Computed values

1. trigonal Sc6RuTe2 (No. 157), scandium-site yttrium (Y_{Sc}) (11-fold site), 1 in 18: DFT-PBEsol substitution energy -0.13 eV